## zircon-type hafnium silicate, Mn<sub>i</sub> migration, path: the lowest for long-range travel along one line, charge +3
GGA-PBEsol results
remark: not checked against measurements
migration barrier: 0.63 eV
migration volume (positive if pressure raises the barrier): 0.6 Å³